Computed values

Formula  Space group  Theory  First-step mass gain due to Mg uptake [%]
orthorhombic Ca2YO3  Immm, no. 71  DFT (r2SCAN)  3.7
orthorhombic Y2Si  Cmcm, no. 63  DFT (r2SCAN)  3.9
rock-salt YO  -  DFT (r2SCAN)  7.7